According to a collision-limit estimate on PBE0-D3(BJ), the gas-phase reaction [Ti(OMe)4]2 → 2 Ti(OMe)4 (remark: not checked against measurements) has a log10 of an upper bound on the high-pressure rate constant in s⁻¹ (200 °C) of 11.1 and a log10 of an upper bound on the high-pressure rate constant in s⁻¹ (300 °C) of 12.6.
According to DFT (PBEsol), layered hexagonal Al₀.₆₇Sc₀.₃₃N alloyed with B (8.33% of the cation sublattice), flat layers imposed (epitaxially strained to the (0001) plane of the wurtzite phase at +2% biaxial strain, single Al₂₈Sc₁₆B₄N₄₈ SQS) (remark: not checked against measurements) has a lattice constant a of 3.317 Å and a lattice constant c of 4.460 Å.
According to harmonic transition-state theory on optB88-vdW//rev-vdW-DF2, *CH₃CH(CH₂)NC(CH₃)NCH(CH₃)CH₃ + *O → *CH₃CH(CH)NC(CH₃)NCH(CH₃)CH₃ + *OH on Co(0001) (remark: the same calculation in rev-vdW-DF2 missed its lab check on barriers) has a log10 of the forward rate constant in s⁻¹ (200 °C, per site at unit coverages) of 1.3, a log10 of the forward rate constant in s⁻¹ (300 °C, per site at unit coverages) of 3.4, a log10 of the forward rate constant in s⁻¹ (400 °C, per site at unit coverages) of 4.9 and a log10 of the backward rate constant in s⁻¹ (300 °C, per site at unit coverages) of 4.4.
According to PBEsol on r2SCAN geometries, substitutional Cu on the Pd site in amorphous Pd₈₀Si₂₀ (site average) (remark: not checked against measurements; a learned potential made the glass; sites were chosen for an easy hop of the host's atom) has a barrier to hop into a neighbouring Pd vacancy of 0.26 eV.